Computed values

crystal, space group, theory, energy separation between the two highest valence bands [eV]
Ca(BF4)2, #15, DFT-r2SCAN, 0.00